{"formula": "Mg diffusing along the Σ11 (113)[1-10] STGB of fcc Rh", "xc": "RPBE", "remark": "the same calculation in r2SCAN missed its lab check", "Mg_Rh–V_Rh pair migration barrier along [1-10] [eV]": 1.24, "Mg_Rh–V_Rh pair migration barrier along [33-2] [eV]": 1.96}